Calculated properties

Q: What does HSE06 defect levels and relaxation energies in a Poisson and trap-rate device model give for 3-fold V_O beside both dopants in (Sn, Sr) co-doped HfO₂ (3 nm) on SiO₂ (3 nm)?
A: The memory window is 4.42 V, the log10 of the retention time in s is 7.97 and the log10 of the erase time in s is -0.378.